Simulation summary

Compound  Symmetry  Case  Functional  Remark  Result
Pca2_1 ZrO2 (011) slab in vacuum (8 cation layers)  -  polar axis c, with 3 HCl taken up on each face per 38 Å² cell  r2SCAN+rVV10  not checked against measurements; it may have no barrier to the lower form; only metastable  average M–H2O bond length for H2O attached to 1 metal center at the P− surface 2.25 angstrom; mean q_Bader of H2O bound to 1 cation (P− surface) 0.03 e
additional B atom in a-Al60Ti40  -  mean over cells, no tunneling  r2SCAN + harmonic transition-state theory  not checked against measurements; a site's energy may be too low, if the glass itself settled; a most stable site has a host atom moved to another place, and a lower one may have been missed; a learned potential made the glass; may be off by several orders of magnitude  log10 diff. coeff. (m²/s) at 25 °C -41.5; log10 diff. coeff. (m²/s) at 100 °C -34.4; log10 diff. coeff. (m²/s) at 400 °C -22.0
amorphous Ga-Zn oxide (Ga:Zn = 1:2)  -  O atom (bonded to 1 Ga and 3 Zn; to 1 Ga and 2 Zn without the defect; 3.42 Å from the defect) at an O vacancy (charge +2; the missing O was bonded to 1 Ga and 2 Zn; nearest metals Zn at 1.7 Å, Ga at 2.6 Å, Zn at 3.1 Å, Zn at 3.2 Å and Ga at 3.3 Å)  HSE06 on r2SCAN geometries  such values missed their lab check; a learned potential made the glass; the sign means little, as η is near 1  ¹⁷O quadrupolar coupling constant C_Q -3.52 MHz
reaction Mo(CH2CHCH2)Cp(CO)2* + O* → Mo(CH2CCH2)Cp(CO)2* + OH* on Mo(111)  -  -  harmonic transition-state theory on rev-vdW-DF2  this method missed its lab check on barriers  base-10 logarithm of the per-site forward rate constant in s⁻¹ at 200 °C and unit coverages -0.2; base-10 logarithm of the per-site forward rate constant in s⁻¹ at 300 °C and unit coverages 2.3; base-10 logarithm of the per-site forward rate constant in s⁻¹ at 400 °C and unit coverages 4.1; log₁₀(k_−1/s⁻¹), reverse step, per site with θ = 1 for each reacting adsorbate, T = 300 °C 3.0
MgO  -  Co substituting for Mg, net spin 0 μB at charge +1 and 1 μB at charge 0, in a metastable form at charge 0  HSE06  the spin is unsure; a lower electronic state was found  trap level E_t − E_v (+/0) 2.49 eV; donor ionization energy (+/0) 4.05 eV
amorphous In-Zn-O with In:Zn = 2:1  -  O atom (bonded to 2 In and 1 Zn; 3.14 Å from the defect) at an O vacancy (charge +2; the missing O was bonded to 3 In; nearest metals In at 2.4 Å, In at 2.5 Å, Zn at 2.8 Å, In at 3.2 Å and In at 3.4 Å)  LAK on r2SCAN geometries  such values missed their lab check; a learned potential made the glass  ¹⁷O quadrupolar coupling constant C_Q 3.59 MHz
reaction Zr(CH3)2Cp2* → Zr(CH2)(CH3)Cp2* + H* on Al-terminated D023-ZrAl3(110)  -  -  RPBE//rev-vdW-DF2  the barrier may be too low, as DFT didn't follow the whole path; the reactant is unbound in this method, so this means little  E_TS − E_IS, with the adsorbed reactant as initial state 1.12 eV
H interstitial in 1:1:1 (In:Sn:Zn) amorphous In-Sn-Zn oxide  -  17 sampled sites that can trap electrons, Fermi level at the conduction band minimum  HSE06 (relaxed in HSE06)  a learned potential made the glass; not checked against measurements  share of sites most stable in charge state +1 100 %
α-quartz O2Si  -  Mg–Li defect pair (Mg_Si–Li_i), net spin 1 μB at charge 0 and 0 μB at charge -1  HSE06  such values missed their lab check  Franck–Condon shift d_FC in charge state 0, from the geometry of charge state -1 0.98 eV; dimensionless Huang–Rhys coupling constant S for the defect relaxing in charge state 0 from its charge -1 geometry 19; effective phonon energy ħΩ in charge state 0, along the 0/-1 configuration coordinate 41 meV; Franck–Condon shift d_FC in charge state -1, from the geometry of charge state 0 1.48 eV; dimensionless Huang–Rhys coupling constant S for the defect relaxing in charge state -1 from its charge 0 geometry 26; effective phonon energy ħΩ in charge state -1, along the 0/-1 configuration coordinate 49 meV
amorphous In-Ga-O with In:Ga = 1:2  -  Ga atom (bonded to 4 O; to 5 O without the defect; 2.29 Å from the defect) at an O vacancy holding one H (charge -1; as H on metal; the missing O was bonded to 1 In and 3 Ga; nearest metals Ga at 1.4 Å, Ga at 2.0 Å, Ga at 2.3 Å, In at 3.1 Å and Ga at 3.3 Å)  LAK on r2SCAN geometries  such values missed their lab check; a learned potential made the glass; metals trap two of the electrons, and in HSE06 such forms are almost never as stable as charge +1  ⁷¹Ga QCC (C_Q) 27.3 MHz
Al3Hf  I4/mmm  free-standing [110] nanowire (d = 0.79 nm), D022 structure, 16 atoms per repeat, as Al12Hf4, 300 K, current along the wire  PBEsol + non-self-consistent spin-orbit coupling on rescaled r2SCAN geometries  not checked against measurements; run without spin, though it may be magnetic  ballistic electrical conductance for a chemical potential shift of -0.2 eV 3.33 G₀; ballistic electrical conductance for a chemical potential shift of -0.1 eV 2.90 G₀; ballistic electrical conductance for a chemical potential shift of +0.1 eV 2.24 G₀; ballistic electrical conductance for a chemical potential shift of +0.2 eV 2.52 G₀
Ge (Fd-3m) with Zn on 1.56% of the Ge sites (6.8×10²⁰ cm⁻³)  -  periodic array of neutral dopants, at the undoped r2SCAN lattice, no spin-orbit coupling, conduction band edge taken at L  r2SCAN  not checked against measurements  hole–dopant scattering potential (rms matrix element × cell volume) for states 0.55 Å⁻¹ apart and 0.38 eV from the band edge 120 eV Å³
H/Si0.5Ge0.5(100)-(2×1) at a coverage of one H on each dimer atom  -  etch step H2O2(g) → H2O (near the surface, with no covalent bond to it) + O (on a further Ge and its neighbour Ge), with the surface's Ge-Ge and Ge-Ge parted (the first reaction of H2O2 near the Ge-Ge back bond of (*Ge)(*Si)(*SiH)GeH), near the site: one Ge that starts bonded to Si at 2.38, Ge at 2.44, Ge at 2.44 and Ge at 2.46 Å, 1.22 nm² cell  rev-vdW-DF2//r2SCAN+rVV10  not checked against measurements; one random arrangement of the alloy  adsorption energy of the pre-reaction complex (negative if exothermic) -0.27 eV; product energy relative to the separated reactants -1.64 eV
Al3Ni2  P-3m1  vacancy-mediated Ti diffusion, on Ni's site, paired with a vacancy of Ni, rich limits set by the pure elements or spontaneous vacancies, ignoring other compounds  PBEsol on r2SCAN geometries  the same calculation in r2SCAN missed its lab check; an upper bound; diffusion in real samples may be far faster  activation energy for diffusion including vacancy formation in the nickel-rich limit 3.07 eV; activation energy for diffusion including vacancy formation in the aluminum-rich limit 1.52 eV
initially bare Si(111), with adatoms and rest atoms (2×2), then modified (added H: 2.6 per nm²)  -  recoil ejection of SiH from the surface, kick along the outward normal to the group SiH as a whole, which has 3 Si-Si bonds to the surface and whose Si lies 2.86 Å below the highest atom, 1.54 nm² cell at 0 K  r2SCAN  Bader's method divides the host's own bonds unreliably  q(Si) of the kicked atom (Bader partitioning, before recoil) 0.62 e; avg. Bader charge (bonded Si neighbors, pre-kick) 0.05 e
interstitial O in amorphous In-Ga-Zn oxide (In:Ga:Zn = 1:1:2)  -  charge -1, with O bonded to Zn at 1.96 Å, Zn at 1.97 Å, Zn at 2.09 Å, Zn at 2.43 Å  r2SCAN  a learned potential made the glass  QTAIM charge of that O atom -1.15 e
SiO2 on strain-free, (001)-oriented Si0.25Ge0.75  -  Ge atom (bonded to 2 Si at 2.42 to 2.48 Å and 1 Ge at 2.51 Å; 0.0 Å from the defect's centre; 0.9 Å into the Si0.25Ge0.75 from the interface) at a Ge dangling bond (backed by two Si and one Ge) (charge -1; 0.9 Å into the Si0.25Ge0.75 from the interface) in a stack  PBEsol ΔSCF on HSE06 geometries  atoms' shifts narrowly missed their lab check; one small model of the interface; the alloy is an ordered stand-in  Ge 2p CLS vs. the mean BE in the defect-free Si0.25Ge0.75 interior -1.22 eV; ΔE_init(Ge 2p) relative to the mean binding energy inside defect-free Si0.25Ge0.75 -1.27 eV; screening contribution to the Ge 2p core-level shift, referenced to the average inside the Si0.25Ge0.75 without the defect 0.05 eV
Re  P63/mmc  (0001) cleavage, cut between atomic planes 2.23 Å apart  PBEsol on rescaled r2SCAN geometries  not checked against measurements; in r2SCAN the structure is unstable, or nearly so, even before it's strained; may depend on the slab's thickness  relaxed cleavage energy (sum over both faces, 1×1 cell) 6.00 J m⁻²
W(NtBu)2(NMe2)2 adsorbed on fluorinated bixbyite Y2O3(111), with 3.1 bridging F per nm²  -  coverage 0.52 per nm², intact  rev-vdW-DF2//r2SCAN+rVV10  not checked against measurements  E_ad (negative values indicate attraction to the surface) -1.69 eV
wurtzite ZnO  P63mc  Mg on Zn's site next to Sn on Zn's site, charge +1, spin 1/2, about Cs symmetry, nucleus: O with 1 Sn at 2.02 Å and 3 Zn at 2.04 to 2.05 Å, 2.02 Å from the atom with the most spin, mean of 2 alike  PBEsol on HSE06 geometries  probably depends on the cell's size  isotropic hyperfine parameter a for ¹⁷O -84.9 MHz; ¹⁷O anisotropic hfi parameter (A∥ − a)/2 -6.79 MHz; ¹⁷O NQCC -2.92 MHz; integrated spin magnetization in the atom's Voronoi volume 0.056 electrons
Si atom at a Σ9 [1-10] asymmetric tilt boundary with (111)/(-1-15) boundary planes in fcc Cu  -  one solute atom per 1.00 nm²  PBEsol  the same calculation in r2SCAN missed its lab check  energy change on moving the solute from a substitutional site in bulk Cu to the most stable segregation site -0.21 eV
interstitial H near the SiO2/Si(111) interface  -  3.4 Å into the amorphous SiO2 from interface 1, bonded to 1 O at charge +1, bonded to 1 Si at charge -1  HSE06  one site in one model; one charge is only metastable; its rebonding leaves an atom further out short of a bond; the H stays a proton, with its electrons on the stack's own atoms; this method missed its lab check; includes rebonding  vertical transition level relative to the Si valence band maximum, q = 0 → +1 0.35 eV; relaxation energy after the vertical transition from charge 0 to +1 1.28 eV; ΔQ (+1/0) 11.5 amu^½ Å
4H-CSi  -  Be–Mg defect pair (Be_Si–Mg_Si), 4H polytype, charge -1, spin 1/2, on the hexagonal site of Si and the hexagonal site of Si, about C1 symmetry, nucleus: Be with 3 C at 1.78 to 1.82 Å, part of the defect, 3.61 Å from the atom with the most spin  PBEsol on HSE06 geometries  may be spin-contaminated  A_iso(⁹Be) 0.19 MHz; axial component b of the beryllium-9 hyperfine tensor (A∥ = A_iso + 2b) 0.11 MHz; ⁹Be nuclear quadrupolar coupling constant C_Q 1.31 MHz; integrated spin magnetization in the atom's Voronoi volume 0.002 electrons
zinc-blende SZn  F-43m  N substituting for S, charge -1, Td symmetry, local vibrational mode: the highest of 2, 3-fold degenerate  HSE06 at r2SCAN's lattice  -  harmonic vibrational frequency (64-site supercell, single k-point) 575 cm-1